Simulation summary

gaseous Sc(OAc)3, name: tris(acetato)scandium
functional: ωB97M-V//ωB97X-D3(BJ)
remark: the ion is at best metastable
root-mean-square (RMS) radius of the orbital occupied by the extra electron in the geometry-optimized anion: 1.7 Å